- tetragonal CoMg5Pd4 in No. 123: DFT-HSE06 density of states N(E) averaged over approximately EF ± 0.2 eV 0.232 states/eV per atom
- orthorhombic InO2Y in No. 66: DFT-r2SCAN density of states N(E) averaged over approximately EF ± 0.2 eV 0.068 states/eV per atom
- ReF6 in R-3, on the lattice of MnF6: DFT-PBEsol density of states N(E) averaged over approximately EF ± 0.2 eV 0.945 states/eV per atom, spin polarization around the Fermi energy 99.91 %, maximum local spin moment 0.832 μB
- cubic AlInS3 in No. 221: MS-PBEl (remark: doubtful) density of states N(E) averaged over approximately EF ± 0.2 eV 0.937 states/eV per atom
- monoclinic Co3HfSi4 in No. 6: DFT-r2SCAN density of states N(E) averaged over approximately EF ± 0.2 eV 0.526 states/eV per atom
- orthorhombic FePdPt6 in No. 25: optB88-vdW density of states N(E) averaged over approximately EF ± 0.2 eV 1.284 states/eV per atom, spin polarization around the Fermi energy -13.49 %, maximum local spin moment 3.120 μB
- Ta6HfRu in I4/mmm: optB86b-vdW density of states N(E) averaged over approximately EF ± 0.2 eV 0.971 states/eV per atom
- tetragonal Co2GaIr2Mn2Si in No. 115: DFT-r2SCAN density of states N(E) averaged over approximately EF ± 0.2 eV 0.330 states/eV per atom, spin polarization around the Fermi energy 73.15 %, maximum local spin moment 3.472 μB
- monoclinic PtS4V in No. 10: DFT-r2SCAN density of states N(E) averaged over approximately EF ± 0.2 eV 0.416 states/eV per atom, spin polarization around the Fermi energy 67.66 %, maximum local spin moment 1.305 μB
- monoclinic Fe2Ni5Pd2 in No. 12, +1.5% (010) biaxial strain: DFT-PBEsol density of states N(E) averaged over approximately EF ± 0.2 eV 0.838 states/eV per atom, spin polarization around the Fermi energy -61.29 %, maximum local spin moment 2.905 μB, strain energy Es 3.363 meV/atom, average in-plane normal stress (+ tensile, − compressive) 2.901 GPa
- tetragonal Al2Ir2La in No. 139: DFT-r2SCAN density of states N(E) averaged over approximately EF ± 0.2 eV 0.490 states/eV per atom, G_VRH 58.58 GPa, modulus of elasticity (Hill average) 151.0 GPa, elastic constant C11 208.9 GPa, elastic constant C12 99.30 GPa, elastic constant C13 74.68 GPa
- orthorhombic PdV4 in No. 69, under 8 GPa: DFT-PBEsol density of states N(E) averaged over approximately EF ± 0.2 eV 1.171 states/eV per atom